Simulation summary

transition-state theory on HSE06-D3(BJ)//r²SCAN+rVV10 run on α-cristobalite SiO2(101) slab terminated with F at an areal density of 4.9 nm⁻², etch step (*O)3SiF + COF2(g) → (*O)2SiF2 + *OCOF (COF2 breaking the Si-O back bond), lateral cell size: 1.63 nm² (remark: r2SCAN+rVV10 missed its lab check on barriers) finished: log10 reaction rate (s⁻¹ per free site, from gas, 1 Torr, 25 °C) = -32.0, log10 reaction rate (s⁻¹ per free site, from gas, 1 Torr, 250 °C) = -18.0, log10 reaction rate (s⁻¹ per free site, from gas, 1 Torr, 600 °C) = -10.3, base-10 logarithm of the first-order rate constant in s⁻¹ for reaction of the adsorbed reactant at 25 °C = -25.1, base-10 logarithm of the first-order rate constant in s⁻¹ for reaction of the adsorbed reactant at 250 °C = -9.8
transition-state theory on RPBE//r²SCAN+rVV10 run on Si(100)-(2×1) slab fully F-capped at the dimers, one F per dimer atom, etch step (*Si)2GeF2 + HF(g) → (*Si)GeF3 + *SiH (HF breaking the Ge-Si back bond; once the site has reacted with 1 F2; Ge in place of the reacting Si atom), in-plane supercell area: 1.18 nm2 (remark: r2SCAN+rVV10 missed its lab check on barriers) finished: log10 of the rate per empty site in s⁻¹ for gas-phase reactant at 1 Torr crossing the barrier at 25 °C = -25.3, log10 of the rate per empty site in s⁻¹ for gas-phase reactant at 1 Torr crossing the barrier at 250 °C = -13.2, log10 of the rate per empty site in s⁻¹ for gas-phase reactant at 1 Torr crossing the barrier at 600 °C = -6.7
transition-state theory on rev-vdW-DF2//r²SCAN+rVV10 run on Si0.5Ge0.5(100)-(2×1) with one H per dimer atom, etch step (*Ge)(*GeH)(*Si)SiF + HF(g) → (*Ge)(*Si)SiF2 + *GeH2 (HF breaking the Si-Ge dimer bond), one Si at the site coordinated before the step to F at 1.61 Å, Si at 2.36 Å and Ge at 2.39 and 2.45 Å, 1.22 nm² simulation cell (remark: r2SCAN+rVV10 missed its lab check on barriers; one random arrangement of the alloy) finished: log10 of the rate per empty site in s⁻¹ for gas-phase reactant at 1 Torr crossing the barrier at 25 °C = -12.6, log10 of the rate per empty site in s⁻¹ for gas-phase reactant at 1 Torr crossing the barrier at 250 °C = -5.8, log10 of the rate per empty site in s⁻¹ for gas-phase reactant at 1 Torr crossing the barrier at 600 °C = -2.1, log10 of the first-order rate constant in s⁻¹ for reaction of the adsorbed reactant at 25 °C = -8.1, log10 of the first-order rate constant in s⁻¹ for reaction of the adsorbed reactant at 250 °C = 0.7, log10 of the first-order rate constant in s⁻¹ for reaction of the adsorbed reactant at 600 °C = 5.4